## gas-phase reaction Al(CH2CHCH2)(CH3)2 → Al(CH2CHCH)(CH3) + CH4
transition-state theory on ωB97M(2)//PBE0-D3(BJ) with Lindemann falloff results
remark: the same calculation in ωB97M-V missed its lab check on main-group rates
log10 of the rate constant in s⁻¹ at 300 °C in 100 Pa of N2: -6.5

## Ta (Im-3m), dissolved Na
RPBE on r²SCAN geometries results
remark: the same calculation in r2SCAN missed its lab check on differences between solutes
equilibrium E_a for diffusion via vacancies, from the ground-state site: 3.20 eV

## cubic IrAl (Pm-3m), freestanding (110) thin film (t = 0.64 nm), 3 atomic layers, with 7.9 O atoms/nm² adsorbed in an ordered layer on the top face, 300 K, current along [1-10]
PBEsol on rescaled r²SCAN geometries results
remark: not checked against measurements
Sharvin conductance per unit width with E_F shifted by -0.2 eV: 3.98 G₀/nm
Sharvin conductance per unit width with E_F shifted by -0.1 eV: 4.12 G₀/nm
Sharvin conductance per unit width with E_F shifted by +0.1 eV: 3.75 G₀/nm
Sharvin conductance per unit width with E_F shifted by +0.2 eV: 3.59 G₀/nm

## reaction Al(N(CH3)2)Cl2* → Al(N(CH3)2)Cl* + Cl* on Al-terminated θ-CuAl2(001)
harmonic transition-state theory on optB88-vdW//rev-vdW-DF2 results
remark: the same calculation in rev-vdW-DF2 missed its lab check on barriers
log10 k_f(200 °C) in s⁻¹: 9.8
log10 k_f(300 °C) in s⁻¹: 10.3
log10 k_f(400 °C) in s⁻¹: 10.7
log10 of the backward rate constant in site⁻¹ s⁻¹ at 300 °C and unit coverages: 9.3
log10 γ at 300 °C, γ = reaction probability per gas-surface collision: 0.0

## cyclo[CH2CH2CH2CH2CH2]* → cyclo[CH2CH2CH2CH2CH]* + H* on N/Ti-terminated TiN(100)
rev-vdW-DF2 results
transition-state C–H bond length for the bond being broken: 1.64 Å
magnitude of the TS imaginary frequency with the slab atoms held fixed: 149 1/cm
net QTAIM charge on the adsorbate in the transition state: -0.14 e
ZPE difference between transition state and initial state: -0.12 eV

## NiCl2(10-14) with one added NiCl2 unit, reaction Ni(CO)* + CO(g) → Ni(CO)2* at the added Ni atom (originally bonded to 4 Cl), 1.44 nm² cell
RPBE//r²SCAN+rVV10 results
remark: not checked against measurements; another spin state is close in energy; its electronic state is in doubt
energy change on ligand uptake: -0.62 eV

## H interstitial in amorphous In-Ga-Zn-O (In:Ga:Zn = 4:2:3)
HSE06 (relaxed in HSE06) results
remark: a learned potential made the glass; not checked against measurements; the RPA puts such levels lower in energy
standard deviation of ε(+1/-1) across sites (hydride only for q = -1): 0.22 eV

## sudburyite (palladium antimonide) (P6_3/mmc)
r2SCAN results
a-axis length: 4.109 Å
length of lattice vector c: 5.643 Å
experiment: a = 4.078, c = 5.592 Å (B8_1 (NiAs type))

## hydroxyl-covered monoclinic HfO2(-111) with OH densities of 2.3 nm⁻² (terminal) and 2.3 nm⁻² (bridging), C atom (in C6H16HfN2; bonded to 3 H and N; C-N 1.45 Å) of the adsorbed product of the step O-H* + O-Hf(NEtMe)3* → (O)2Hf(NEtMe)2* + HNEtMe (earlier: Hf(NEtMe)4 binds at O-H and loses NEtMe as HNEtMe), coverage 0.76 per nm²
HSE06 ΔSCF on r²SCAN+rVV10 geometries results
remark: not checked against measurements; the product may have lower forms
ΔBE(C 1s) relative to C bonded to 3 H and 1 N in Hf(NEtMe)4(g): -0.14 eV

## non-crystalline SiO2 with 4.1 surface OH groups per square nanometer, reaction O-H* + MoO2Cl2 → O-MoO2Cl* + HCl at a full inhibitor layer of acetylacetone (enol) (bound by Hacac → C5H7O2* + H*; 0.7 per nm²), 1.45 nm² cell, gas at 10 Pa
transition-state theory on HSE06-D3(BJ)//r²SCAN+rVV10 results
remark: not checked against measurements; one patch of a glass that a learned potential made; the slab has a lower form; with estimated vibrations
Arrhenius activation energy E_a with the adsorbed state as initial state, T = 400 °C: 0.77 eV
log10 of the rate constant from the adsorbed state in s⁻¹ at 400 °C: 6.6
log10 of the reverse rate constant in s⁻¹ at 400 °C: 8.9
E_a for desorption of the gaseous product (Arrhenius, 400 °C): 0.41 eV
lg(k_des/s⁻¹) for gaseous product desorption, T = 400 °C: 12.0
log10 of the reactive sticking probability at 400 °C: -2.9

## Ru (0001), bare, reaction Mo(PhEt)2 → C16H19Mo* + H* (by C-H scission; Mo(PhEt)2 = bis(ethylbenzene)molybdenum), 1.01 nm² cell, gas at 10 Pa
transition-state theory on rev-vdW-DF2//r²SCAN+rVV10 results
remark: this method missed its lab check on sticking probabilities; crowded by its periodic images; the adsorbed molecule has a nearly broken bond
Arrhenius activation energy E_a with the adsorbed state as initial state, T = 250 °C: 0.23 eV
log10 of the rate constant from the adsorbed state in s⁻¹ at 250 °C: 12.2

## monoclinic β-Ga2O3 (C2/m) with 4.17% of the Ga atoms replaced by B (1.6×10²¹ cm⁻³), periodic array of neutral dopants, site beside 4 O, at the undoped r2SCAN lattice, site symmetry m, no spin-orbit coupling
r2SCAN results
remark: not checked against measurements; another form is close in energy, and other methods may prefer it
calculated ⟨E⟩ − E_v of the impurity band in the bandgap: 0.10 eV
calculated onset of the in-gap impurity band (VBM set to zero): 0.03 eV
calculated in-gap impurity band top (VBM = 0): 0.12 eV
electron filling of the in-gap dopant band: 100 %
weight of the in-gap impurity states on the B site: 0.0 %
contribution of the atoms neighboring B to the in-gap impurity band: 55 %